Computed values

With r2SCAN+rVV10, we obtain for In2PbCl2Br2 [C2/m] (-2.4% biaxial strain in the (001) plane) a longest center-to-vertex distance in the Pb coordination polyhedron of 3.011 angstrom and an out-of-plane strain ε_⊥ for the (001) orientation of 3.831 %. Calculations on tetragonal SrZn₂InGe [#107] with BEEF-vdW yield a DOS within ~0.2 eV of E_F of 0.234 states/eV per atom. Calculations on SrBa2As2 [P-3m1] with r²SCAN yield a formation enthalpy of -1.29 eV/atom. Calculations on Mg3PbZn2S6 [P1] with GGA-PBEsol yield a directional harmonic mean hole mass ⟨1/m_h*⟩⁻¹ of 0.868 m₀. With PBEsol+DMFT, we obtain for rhombohedral RbMoBr₆ [#166] a calculated energy gap of 0.00 eV. Calculations on monoclinic Ca₂Pt₂In [#15] (+1.5% biaxial strain in the (100) plane, other dimensions held) with r²SCAN yield a mean nearest-neighbour distance of 2.830 angstrom, a minimum first-shell distance around Ca of 3.071 angstrom and a longest center-to-vertex distance in the Ca coordination polyhedron of 3.797 angstrom. Calculations on hexagonal TaCrPt₆ [#187] with MACE-MPA-0 (machine-learned potential) yield a formation enthalpy of -0.45 eV/atom. Calculations on rhombohedral Cr₄Co₈Sn₃Si [#166] with PBEsol+DMFT yield a largest persistent d-electron local moment in the paramagnet of 3.287 μ_B and a max. instantaneous d moment of 3.571 μ_B.